Compound; Symmetry; System; lab value; Method; Remark; Result
Al2LuScO6; P-3m1; -; -; PBE; -; atomic volume 11.1 Å³ per atom
rock salt TiC; -; -; density 4.92 g/cm³ (cubic, theoretical), a = 4.329 Å (face-centred cubic); PBEsol; -; "ρ_calc 5.009 g/cm^3; mean NN distance 2.149 angstrom; unit-cell edge length a 4.298 angstrom; average distance from the Ti site to its 6 nearest neighbors 2.149 angstrom"
ordered PbZr0.5Ti0.5O3; P4mm; -; -; PBE; without LO-TO splitting; highest Γ-point phonon frequency 794 cm^-1
CaSnSe2Te; -; sheet, on the lattice of PbSnSe2Te; -; rev-vdW-DF2; -; theoretical energy band gap 0.00 eV